First-principles data

compound  space group  method  complexity factor of the holes by G0W0  hole mass by G0W0, in the lightest direction [mₑ]  hole mass by G0W0, in the heaviest direction [mₑ]  assured complexity factor of the holes by G0W0  assured density-of-states mass of the holes by G0W0 [mₑ]
AlAsO4  P3121  G₀W₀@r2SCAN  2.8  4.39  16.35  2.8  9.44